Computed values

Bi2C6In3TaZr6 [P2/m, No. 10] by r2SCAN+rVV10 => Wulff shape flatness 5.61, fractional area of the dominant set of symmetry-equivalent faces on the Wulff polyhedron 76 %, mean specific surface energy of the Wulff polyhedron 0.58 J m⁻²
As3O6Sb [P212121, No. 19] by GGA-PBEsol => Wulff shape flatness 2.25, elongation of the equilibrium morphology 2.66, formation energy ΔEf for a 5 nm crystallite -1.206 eV per atom
BiGdO3 [Ama2, No. 40] by r²SCAN => Wulff shape flatness 1.1
Cs2InGaF6 [P1] by r²SCAN => Wulff shape flatness 1.06, fractional area of the dominant set of symmetry-equivalent faces on the Wulff polyhedron 17 %, Wulff shape sphericity Ψ 0.91
BeCdSe2 [Pna21, No. 33] by r2SCAN+rVV10 => Wulff shape flatness 1.02, mean specific surface energy of the Wulff polyhedron 0.58 J m⁻², formation energy ΔEf for a 5 nm crystallite -0.711 eV per atom
Bi8CaK3Ni6Sc6Se3Y3 [P3m1, No. 156] by r2SCAN+rVV10 => Wulff shape flatness 4.84, fractional area of the dominant set of symmetry-equivalent faces on the Wulff polyhedron 72 %, mean specific surface energy of the Wulff polyhedron 0.42 J m⁻², formation energy ΔEf for a 5 nm crystallite -0.846 eV per atom, Wulff shape sphericity Ψ 0.62
B30BiHgSc5Zr11 [P3m1, No. 156] by r²SCAN => Wulff shape flatness 9.73, fractional area of the dominant set of symmetry-equivalent faces on the Wulff polyhedron 84 %, mean specific surface energy of the Wulff polyhedron 0.76 J m⁻²
HgPo [F-43m, No. 216], face: (1 0 0) by r2SCAN+rVV10 => Wulff shape flatness 1, elongation of the equilibrium morphology 1
GaO12ScW3 [P213, No. 198] by GGA-PBEsol => Wulff shape flatness 1, elongation of the equilibrium morphology 1
β′-MoO3 [P21/c, No. 14] by r²SCAN => Wulff shape flatness 1.01, fractional area of the dominant set of symmetry-equivalent faces on the Wulff polyhedron 40 %, mean specific surface energy of the Wulff polyhedron 0.35 J m⁻²
Ba2Cs2Nb2O10Ti [Amm2, No. 38] by r²SCAN => Wulff shape flatness 7.89, fractional area of the dominant set of symmetry-equivalent faces on the Wulff polyhedron 82 %
Cs2O25S8 [P1, No. 1] by r2SCAN+rVV10 (remark: with most of the surface rearranged) => Wulff shape flatness 1.21
MgHfW3O12 [P213] by r²SCAN (remark: with most of the surface rearranged) => Wulff shape flatness 1, elongation of the equilibrium morphology 1, Wulff shape sphericity Ψ 0.95
Hg5Os3Re2Ti6 [Pmmm, No. 47] by r2SCAN+rVV10 => Wulff shape flatness 3.4, fractional area of the dominant set of symmetry-equivalent faces on the Wulff polyhedron 63 %, mean specific surface energy of the Wulff polyhedron 1.13 J m⁻², formation energy ΔEf for a 5 nm crystallite -0.185 eV per atom, Wulff shape sphericity Ψ 0.72
CdCu2GeS2Te2 [C2, No. 5] by r2SCAN+rVV10 => Wulff shape flatness 1.12, fractional area of the dominant set of symmetry-equivalent faces on the Wulff polyhedron 22 %, mean specific surface energy of the Wulff polyhedron 0.52 J m⁻²
Al13Hf2NaSiTa2 [P4/nmm, No. 129] by r²SCAN => Wulff shape flatness 6.09, mean specific surface energy of the Wulff polyhedron 0.59 J m⁻², formation energy ΔEf for a 5 nm crystallite -0.221 eV per atom
β-B4O7Sn by r²SCAN => Wulff shape flatness 1.12, fractional area of the dominant set of symmetry-equivalent faces on the Wulff polyhedron 36 %, mean specific surface energy of the Wulff polyhedron 0.66 J m⁻², formation energy ΔEf for a 5 nm crystallite -2.319 eV per atom
KBC6H2 [C2/m, No. 12] by r²SCAN => Wulff shape flatness 1.07
O12Sc2W3 [Ia-3d, No. 230] by r²SCAN => Wulff shape flatness 1, elongation of the equilibrium morphology 1, Wulff shape sphericity Ψ 0.93
Ag2HgSnTe4 [P-42m, No. 111], face: (1 0 0) by r2SCAN+rVV10 (remark: with most of the surface rearranged) => Wulff shape flatness 1.22, elongation of the equilibrium morphology 1, formation energy ΔEf for a 5 nm crystallite -0.034 eV per atom, proportion of the equilibrium crystal habit covered by {100} faces 0.0 %
CsCu2NbS2Se2 [Ama2, No. 40] by r2SCAN+rVV10 => Wulff shape flatness 2.01, fractional area of the dominant set of symmetry-equivalent faces on the Wulff polyhedron 48 %, mean specific surface energy of the Wulff polyhedron 0.39 J m⁻²
RbLi11TaSb3S16 [P21] by r2SCAN+rVV10 => Wulff shape flatness 2.83, fractional area of the dominant set of symmetry-equivalent faces on the Wulff polyhedron 50 %, mean specific surface energy of the Wulff polyhedron 0.28 J m⁻², formation energy ΔEf for a 5 nm crystallite -1.001 eV per atom
MgSeO4·2H2O [R3, No. 146] by r²SCAN (remark: with most of the surface rearranged) => Wulff shape flatness 1
RbAsF6 [R-3m] by r²SCAN => Wulff shape flatness 1, elongation of the equilibrium morphology 1.12